Computed values

compound; space group; system; method; result
GaInAsSb; P3m1; -0.75% biaxial strain in the (11-20) plane; PBEsol; V/N 28.1 Å^3/atom
BaGeO3; R-3; +0.5% biaxial strain in the (11-20) plane; HSE06; computed minimum direct energy gap 5.337 eV
chalcopyrite CuBSe2; I-42d; +1.5% uniaxial strain along [110]; MS-PBEl; "strain energy 1.256 meV atom⁻¹; applied uniaxial stress (σ > 0 for tension) 1.973 GPa"
Ir2CoNi; C2/m, no. 12; uniaxial ε_[100] = +1.5%, ε_⊥ = 0; HSE06; "near-Fermi-level density of states (DOS, window half-width ≈ 0.2 eV) 0.417 states/eV per atom; spin polarization near the Fermi level -23.76 %; highest spin magnetic moment among all atomic sites 2.398 μB; strain energy 4.322 meV atom⁻¹; applied uniaxial stress (σ > 0 for tension) 6.796 GPa"